First-principles data

With DD-RSH-CAM, we obtain for hexagonal HgCaO<sub>2</sub> (P6<sub>3</sub>/mmc) a theoretical band gap E<sub>g</sub> of 5.15 eV.
With HSE06, we obtain for trigonal AlInScN<sub>3</sub> (P3m1) (-1% equibiaxial strain in (0001)) a theoretical band gap E<sub>g</sub> of 2.83 eV.
With vdW-DF-cx, we obtain for CuAu-ordered AlCuSe<sub>2</sub> (P-4m2) a theoretical band gap E<sub>g</sub> of 1.09 eV. Experimentally, AlCuSe2 (chalcopyrite, I-42d) has a band gap of 2.7 eV (direct).
With LDA, we obtain for half-Heusler BiRhZr (-1% equibiaxial strain in (001)) a theoretical band gap E<sub>g</sub> of 1.02 eV.